r2SCAN meta-GGA predicts that Ni<sub>2</sub>LiP<sub>2</sub> (#139) has a volume-normalized absorption cross section of a small nanosphere in water (400–700 nm) of 24 μm²/μm³ and a volume-normalized absorption cross section of a small nanosphere in water (700–1350 nm) of 8.0 μm²/μm³.
r2SCAN meta-GGA predicts that Ni9Ga2Sn (P4/mmm) has a volume-normalized absorption cross section of a small nanosphere in water (400–700 nm) of 19 μm²/μm³ and a volume-normalized absorption cross section of a small nanosphere in water (700–1350 nm) of 2.8 μm²/μm³.
r2SCAN+rVV10 gives SeBr<sub>2</sub> (#227) a volume-normalized absorption cross section of a small nanosphere in water (400–700 nm) of 27 μm²/μm³ and a volume-normalized absorption cross section of a small nanosphere in water (700–1350 nm) of 4.6 μm²/μm³.
r2SCAN meta-GGA gives Pd<sub>7</sub>Er<sub>3</sub>P<sub>4</sub> (#12) a volume-normalized absorption cross section of a small nanosphere in water (400–700 nm) of 15 μm²/μm³ and a volume-normalized absorption cross section of a small nanosphere in water (700–1350 nm) of 6.8 μm²/μm³.
r2SCAN+rVV10 gives Sn<sub>3</sub>AsTeS (#11) a volume-normalized absorption cross section of a small nanosphere in water (400–700 nm) of 14 μm²/μm³ and a volume-normalized absorption cross section of a small nanosphere in water (700–1350 nm) of 5.6 μm²/μm³.
r2SCAN meta-GGA predicts that YPt2Si2 (P4/nmm) has a volume-normalized absorption cross section of a small nanosphere in water (400–700 nm) of 20 μm²/μm³ and a volume-normalized absorption cross section of a small nanosphere in water (700–1350 nm) of 7.9 μm²/μm³.
r2SCAN meta-GGA gives NiRu2IrAl4 (R-3m) a volume-normalized absorption cross section of a small nanosphere in water (400–700 nm) of 17 μm²/μm³ and a volume-normalized absorption cross section of a small nanosphere in water (700–1350 nm) of 7.6 μm²/μm³.
r2SCAN meta-GGA predicts that delta-Ga (R-3m) has a volume-normalized absorption cross section of a small nanosphere in water (400–700 nm) of 3.5 μm²/μm³ and a volume-normalized absorption cross section of a small nanosphere in water (700–1350 nm) of 0.94 μm²/μm³.
r2SCAN meta-GGA gives Y<sub>4</sub>GePS<sub>2</sub> (#10) a volume-normalized absorption cross section of a small nanosphere in water (400–700 nm) of 15 μm²/μm³ and a volume-normalized absorption cross section of a small nanosphere in water (700–1350 nm) of 12 μm²/μm³.
r2SCAN meta-GGA gives Zn<sub>3</sub>PtNb<sub>2</sub> (#194) a volume-normalized absorption cross section of a small nanosphere in water (400–700 nm) of 15 μm²/μm³ and a volume-normalized absorption cross section of a small nanosphere in water (700–1350 nm) of 4.2 μm²/μm³.
r2SCAN meta-GGA predicts that Ga<sub>8</sub>Ir<sub>3</sub>Ho<sub>3</sub> (#71) has a volume-normalized absorption cross section of a small nanosphere in water (400–700 nm) of 12 μm²/μm³ and a volume-normalized absorption cross section of a small nanosphere in water (700–1350 nm) of 5.6 μm²/μm³.
r2SCAN meta-GGA predicts that BiGa<sub>3</sub>Pd<sub>4</sub>La<sub>2</sub> (#115) has a volume-normalized absorption cross section of a small nanosphere in water (400–700 nm) of 25 μm²/μm³ and a volume-normalized absorption cross section of a small nanosphere in water (700–1350 nm) of 4.8 μm²/μm³.